Computed values

tetragonal Mn-Sn compound MnSn2 (I4/mcm, tetragonal); DFT (r2SCAN); magnetisation μ_0M computed with the r²SCAN functional: 0.00 T